First-principles data

W(110) (clean), band of the symmetric W-C stretch of C bonded to O and three W (mixed with the skeletal bend at C bonded to O and three W; one mode per cell) at the reacting site after the step Ru(dmbd)(CO)3 → Ru(dmbd)(CO)2* + CO* (dmbd = 2,3-dimethylbutadiene), 1.1 nm² cell
functional: PBEsol
remark: the product may have lower forms
bond length averaged over the stretching bonds: 2.128 Å

hydroxylated (0001) surface of α-Al2O3 with a bridging OH density of 15.3 nm⁻², reaction O-H* + Cu(acac)2 → O-Cu(acac)* + Hacac (first ligand exchange), 1.37 nm² cell
functional: ωB97M-V//r2SCAN+rVV10
remark: not checked against measurements
precursor-state adsorption energy before reaction (negative = bound): -2.00 eV
energy of reaction between isolated reactants and isolated products: 0.34 eV
reaction energy at the most stable site found, from separated reactants to separated products: -0.08 eV
pre-desorption reaction energy, from separated reactants to adsorbed products: -0.77 eV
energy needed to release the adsorbed product into the gas phase: 1.11 eV

GaAs(111)A-2×2, otherwise clean, reaction PH3(g) + CH3* → PH2* + CH4(g) (exchange with a surface group; the molecule's H atom bonds to the surface group's C atom, and the rest of the molecule stays on the surface) at a surface Ga atom, a neighbouring As bears H, 1.66 nm² cell
functional: r2SCAN+rVV10
Bader charge on the reacting Ga atom in the transition state: 0.86 e
Bader charge on the reacting C atom in the transition state: -0.43 e
Bader charge on the reacting P atom in the transition state: 0.80 e
Bader charge on the reacting H atom in the transition state: 0.20 e

amorphous In-Zn mixed oxide with a molar In-to-Zn ratio of 1:2, O atom (bonded to 4 In; 3.46 Å from the defect) at an O vacancy (charge +2; the missing O was bonded to 1 In and 3 Zn; nearest metals Zn at 1.6 Å, Zn at 2.2 Å, Zn at 2.2 Å, In at 3.2 Å and In at 3.3 Å)
functional: HSE06 on r2SCAN geometries
remark: such values missed their lab check; a learned potential made the glass; includes a lasting rearrangement of the glass
oxygen-17 quadrupolar coupling C_Q: -3.75 MHz

*SiH4 + *Cl → *SiH3 + *HCl on tetragonal WSi2(112), Si-terminated, with 8.0 Cl/nm² preadsorbed, 1.24 nm² cell
functional: RPBE//rev-vdW-DF2
remark: the surface itself rearranges; the layer rearranges into a lower form than its reference; the layer has a lower arrangement that the search missed; the barrier may be too high, as the path starts above the reactants' lowest state; the layer rearranges into a higher form than its reference, and a lower one may exist; may include a further rebuilding of the surface
ΔE‡ from the separately adsorbed reactants: 2.77 eV

ZnO, Ag–F complex (AgZn–FO), charge +1, spin 1/2, about Cs symmetry
functional: r2SCAN on HSE06 geometries
spin population summed over all Ag atoms: 0.36 electrons
spin population summed over all F atoms: 0.00 electrons
spin population summed over all O atoms: 0.59 electrons
spin population summed over all Zn atoms: 0.05 electrons

4H-SiC, F–F complex (F_C–F_i), on the quasi-cubic site of C, net spin 1 μB at charge +1 and 0 μB at charge 0
functional: DD-r2SCAN
remark: such values missed their lab check
PL FWHM (0 K, electron capture, initial charge +1): 0.27 eV
PL FWHM (0 K, hole capture, initial charge 0): 0.28 eV

SiCl4/ZrSi2(021) (c < a < b setting, Si-terminated)
functional: optB88-vdW//rev-vdW-DF2
remark: the same calculation in rev-vdW-DF2 missed its lab check on binding energies
harmonic free energy of adsorption at 10 Pa and 200 °C: 0.70 eV
harmonic free energy of adsorption at 10 Pa and 300 °C: 0.93 eV
harmonic free energy of adsorption at 10 Pa and 400 °C: 1.15 eV

Zn(C2H5)2 on Cl-precovered Ru(0001) (5.9 Cl/nm²), 1.02 nm² cell
functional: RPBE//rev-vdW-DF2
remark: the same calculation in rev-vdW-DF2 missed its lab check on clean surfaces; an adsorbed state may be short-lived; only a state on top of the layer, and a chemisorbed one may have been missed
adsorption energy (negative values indicate binding): 0.33 eV

gas-phase ligand-exchange intermediate (reactants InH(CH3)2 + BH3, products InH2(CH3) + BH2CH3), singlet, with both the old and the new bonds
functional: PW6B95-D3(BJ)//ωB97X-D3(BJ)
remark: not checked against measurements
enthalpy change from the free reactants at 298 K: -119.8 kJ mol⁻¹

Hf2Si2O5N2 glass, reaction Hf-O + H2 → Hf-H + H-O of one molecule with one Hf-O bond, at one 2.33 Å bond picked as typical, with the attacked Hf bonded to 5 O and 2 N, and the leaving O to 1 Si and 2 Hf at angles of 87° and 108° to the bond, before the molecule comes
functional: r2SCAN+rVV10
remark: a learned potential made the glass
partial charge of the attacked hafnium from Bader analysis: 2.57 e
q_Bader(leaving O): -1.49 e

elementary step SiH3CH3(ads) → SiH2CH3(ads) + H(ads) on CH3-precovered (7.6 nm⁻²) δ-Ni2Si(100) with Ni termination, indexed in the b < a < c setting, 1.05 nm² cell
functional: harmonic transition-state theory on r2SCAN+rVV10//rev-vdW-DF2
remark: the same calculation in rev-vdW-DF2 missed its lab check on clean surfaces' barriers; the layer rearranges into a higher form than its reference, and a lower one may exist; the search may have missed a lower arrangement of the layer; getting through the layer probably has a higher barrier
base-10 logarithm of the forward reaction rate constant in s⁻¹ at 200 °C: 7.1
base-10 logarithm of the forward reaction rate constant in s⁻¹ at 300 °C: 7.6
base-10 logarithm of the forward reaction rate constant in s⁻¹ at 400 °C: 8.0
decadic logarithm of the reactive sticking coefficient at 300 °C in the absence of blocking by the layer: -5.2

InP in F-43m, In-site Cu impurity at the Lomer edge dislocation with P core, Burgers vector 1/2⟨110⟩, line along ⟨110⟩, glide plane (001), core structure: 5/7 ring, one defect per 16.7 Å of line
functional: HSE06 on r2SCAN geometries
remark: the same calculation in r2SCAN missed its lab check in Si; includes the potential of a charged line, which depends on the cell; the crystal between the cell's cores is strongly sheared
dislocation binding energy with the Fermi level at the middle of the band gap, positive if attractive, defect charge -2 in the bulk and -1 at the dislocation core: 1.08 eV
binding energy to the dislocation in charge state -1 (positive = attractive): 1.10 eV
binding energy to the dislocation in charge state -2 (positive = attractive): 0.82 eV

Co in Fm-3m, interstitial S, ferromagnetic, most stable site, S next to 6 Co
functional: RPBE
remark: rough, from a coarse k-mesh
V_rel: 15.3 Å^3

Mn-doped 4H-SiC (P6₃mc, 3.0×10²¹ cm⁻³, 6.25% of Si sites substituted), periodic array of neutral dopants, site beside 4 C (quasi-cubic), at the undoped r2SCAN lattice, site symmetry 3m, no spin-orbit coupling
functional: LAK on r2SCAN geometries
remark: not checked against measurements; another form is close in energy, and other methods may prefer it
band-center energy of the second-lowest Mn d level in the minority-spin conduction band, referenced to the VBM: 5.06 eV
onset of the second-lowest minority-spin Mn-d level in the conduction band above E_VBM: 4.17 eV
top of the second-lowest minority-spin Mn d state within the conduction band, measured from the VBM: 5.95 eV
electron occupancy of the next-to-lowest minority-spin Mn d level lying in the conduction band: 0.0 %
localisation on Mn of the next-to-lowest minority-spin Mn d level in the conduction band: 34 %

reaction IrCp(CO)2* → Ir(cyclo[CCHCHCHCH])(CO)2* + H* on Ir(211) precovered with 7.7 O per nm², 1.82 nm² cell
functional: harmonic transition-state theory on optB88-vdW//rev-vdW-DF2
remark: the same calculation in rev-vdW-DF2 missed its lab check on clean surfaces' barriers; an adsorbed state may be short-lived; may be too fast, as any rise to the separated fragments isn't counted; further bonds break past the saddle
base-10 logarithm of the forward reaction rate constant in s⁻¹ at 200 °C: 6.6
base-10 logarithm of the forward reaction rate constant in s⁻¹ at 300 °C: 7.7
base-10 logarithm of the forward reaction rate constant in s⁻¹ at 400 °C: 8.6

cubic Y2O3, Si–Zr complex (SiY–ZrY), charge 0, C1 symmetry, local vibrational mode: the 2nd highest of 3, mainly a stretch of O-Si
functional: r²SCAN
remark: its lab check passed, but had no case like this
change in harmonic wavenumber when the defect's silicon-28 atom is replaced by silicon-30: -8.9 cm⁻¹
Δω_harm (¹⁶O → ¹⁸O at an O site 1.70 Å from the defect Si): -21.7 cm⁻¹

diffusion of the interstitial O along the metastable form of the Σ5 (310)[001] symmetric tilt grain boundary in θ-CuAl2
functional: PBEsol
remark: not checked against measurements; metastable, as the host can rebuild around the defect
energy barrier to migration along [001]: 0.75 eV
energy barrier to migration along [1-30]: 1.93 eV
lowest-direction migration energy relative to bulk: -0.43 eV
migration barrier in the easiest direction minus the bulk's, plus the segregation energy: -0.69 eV

Co(iPr-dad) adsorbed on Co/Si-terminated CoSi(100) precovered with 15.4 Si per nm², 1.56 nm² cell, iPr-dad: 1,4-diisopropyl-1,4-diazabutadiene
functional: r2SCAN+rVV10//rev-vdW-DF2
remark: the same calculation in rev-vdW-DF2 missed its lab check on clean surfaces; the surface itself rearranges; the layer rearranges into a higher form than its reference, and a lower one may exist; the energy of spin polarization is rev-vdW-DF2's; the layer is metastable; the slab's lower magnetic state isn't used
adsorption energy penalty vs. the clean surface (positive = weaker binding): -0.65 eV

aqueous-phase [FeBr2(H2O)4]+, octahedral, sextet
functional: B3LYP-D4/C-PCM with 12 explicit outer waters
average iron–bromine bond length: 2.504 Å
mean Fe–O(water) bond distance: 2.083 Å
number of hydrogen bonds accepted from the solute by outer-shell water molecules: 7
number of hydrogen bonds accepted from outer-sphere water molecules: 2

gas-phase oxidative addition Cu(hfac) + H2O → CuH(hfac)(OH), hfac: hexafluoroacetylacetonate
functional: ωB97X-D3(BJ)
atomic charge of Cu in the first reactant from Hirshfeld population analysis: 0.47 e
reacting O-H bond distance in reactant 2: 0.96 Å
Mayer's bond order for the reacting oxygen-hydrogen bond in the second-listed reactant: 1.00
q_Hirshfeld(O) in reactant 2: -0.33 e

F_O defect in melt-quenched amorphous InGaZnO4 (quench rate: 270 K/ps), at an O site originally bonded to Zn at 1.87 Å, Zn at 1.98 Å, In at 2.08 Å, In at 2.22 Å
functional: HISS
remark: a learned potential made the glass; not checked against measurements; one site in one model; one of its charges may have a lower form; includes a lasting rearrangement of the glass
charge-state transition level (1+/1-) under the CBM: -0.79 eV

amorphous oxide with a metal composition of In:Ga:Zn = 5:1:6, O atom (neighbours In at 2.09 Å (which has 6 O), In at 2.10 Å (6 O), In at 2.23 Å (6 O)), defect-free, quenched sample 6, 1 eV broadening, energy scale calibrated to ZnO's measured peak
functional: r2SCAN with a full core hole
remark: such values missed their lab check; a learned potential made the glass
O K-edge absorption onset at a cross section of 0.25 Mb: 531.07 eV
intensity-weighted mean energy of the O K-edge absorption (528–548 eV): 538.19 eV
O K-edge XAS peak position (1st of 4 peaks): 532.8 eV
absorption peak position E_peak at the O K edge (peak 2 of 4): 536.3 eV
O K-edge photoabsorption peak location (no. 3 of 4): 538.6 eV
energy of the 4th of 4 peaks in the oxygen K-edge X-ray absorption spectrum: 545.3 eV

gaseous ZrCl, name: zirconium monochloride
functional: G0W0@ωB97X-D3(BJ)//ωB97X-D3(BJ)
remark: not checked against measurements; a ground state's spin is unsure
electron binding energy of occupied level 1, numbered downward from the highest with degenerate levels taken together: 6.9 eV
electron binding energy of occupied level 2, numbered downward from the highest with degenerate levels taken together: 7.0 eV
electron binding energy of occupied level 3, numbered downward from the highest with degenerate levels taken together: 11.3 eV
electron binding energy of occupied level 4, numbered downward from the highest with degenerate levels taken together: 12.0 eV
electron binding energy of occupied level 5, numbered downward from the highest with degenerate levels taken together: 23.6 eV
electron binding energy of occupied level 6, numbered downward from the highest with degenerate levels taken together: 35.4 eV

CCHCHCHCHC* dissociation to 2 CHCHC* on the Si termination of Mo5Si3(110)
functional: harmonic transition-state theory on r2SCAN+rVV10//rev-vdW-DF2
remark: the same calculation in rev-vdW-DF2 missed its lab check on barriers
base-10 logarithm of the forward reaction rate constant in s⁻¹ at 200 °C: -4.5
base-10 logarithm of the forward reaction rate constant in s⁻¹ at 300 °C: -1.4
base-10 logarithm of the forward reaction rate constant in s⁻¹ at 400 °C: 0.8
log10 kb (s⁻¹ per site, unit coverages) at 300 °C: 3.2

aqueous-phase [Ga(C2H4NO2)3], octahedral, singlet, ligand bound by 3 amine N and 3 carboxyl O; ligand, in any protonation state: glycinate
functional: B3LYP-D4/C-PCM with 12 explicit outer waters
average Ga–O bond distance for coordinated carboxy groups: 2.012 Å
Ga–N(ligand amine) distance (mean): 2.065 Å
number of hydrogen bonds accepted from the solute by outer-shell water molecules: 6
number of hydrogen bonds accepted from outer-sphere water molecules: 7

AlAs, vacancy–H complex (v_As–H_i), charge 0, atom: Al with 3 As at 2.47 to 2.65 Å and 1 Al at 2.95 Å, 2.1 Å from the defect
functional: PBEsol ΔSCF on r2SCAN geometries
remark: such values missed their lab check, which had only other elements; one k-point can split like atoms by about 0.3 eV
Al 2p core-level shift relative to the perfect crystal: -0.12 eV

V_O in amorphous Sn-Zn-O (Sn:Zn = 1:2 at. ratio)
functional: HSE06
remark: a learned potential made the glass; not checked against measurements; the RPA puts such levels lower in energy; some of its traps are shallow in r2SCAN, and may ionise in a larger cell
SD of the (+2/0) CTL over sites: 0.45 eV
SD of the (+2/0) CTL over sites, with any downhill hop taken in both charge states: 0.43 eV
standard deviation over sites of the +2/0 transition level, both charges at one site: 0.30 eV

amorphous oxide with a metal composition of In:Ga:Zn = 10:1:1, In atom (bonded to 6 O; to 5 O without the defect; 3.16 Å from the defect) at interstitial H (charge -1; as a hydroxyl; nearest metals Ga at 2.7 Å, Zn at 2.7 Å, In at 2.8 Å, In at 3.0 Å and In at 3.2 Å)
functional: r²SCAN
remark: not checked against measurements; a learned potential made the glass; it may ionize in a larger cell; metals trap two of the electrons, and in HSE06 such forms are almost never as stable as charge +1; includes a lasting rearrangement of the glass; without the cell's charged background, about 0.2 eV higher per unit of positive charge; with the core hole its sign may differ
initial-state In 1s core-level binding energy shift relative to the In average in the defect-free film: -0.34 eV
initial-state In 1s core-level shift (CLS) from the same atom's binding energy in the pristine structure: -0.08 eV

saddle point for the gas-phase SnH2(CH3)2 + SiH4 → SnH3(CH3) + SiH3CH3 ligand-exchange reaction, singlet path
functional: ωB97X-D3(BJ)
modulus of the imaginary frequency ω‡: 492 cm⁻¹
internuclear distance R(Sn–Si) of the additional bond between the two reactant fragments: 2.87 Å
Mayer bond order of the additional Sn–Si bond between the two reactants: 0.31
Hirshfeld charge of the first reactant fragment: 0.09 e

single Si vacancy in the near-interface region of Si4O5N2 on (001)-oriented Si, 2.1 Å into the Si from interface 1, at a site bonded to 4 Si
functional: TASK
remark: one site in one model; shallow levels aren't counted; a nearby site is lower; a lower state of another sort isn't counted; a broken-symmetry spin state
equilibrium charge state at EF = E_VBM of Si: 1 e
defect charge state with the Fermi level at the Si conduction band edge: -1 e

Al(111) (clean surface), Co atom (in C11H10Co2O5; bonded to 4 C, and to 3 Al of the surface) of the adsorbed product of the step CCTBA → CO* + C11H10Co2O5* (CCTBA dissociates at its Co-C bond), coverage 0.91 per nm²
functional: PBEsol ΔSCF on r2SCAN+rVV10 geometries
remark: not checked against measurements; the product may have lower forms; less sure for a transition metal in a compound
core-level Co 2p3/2 binding-energy shift (relative to Co bonded to 5 C and Co in gaseous CCTBA, after adding the adsorbate-free surface's work function): -3.04 eV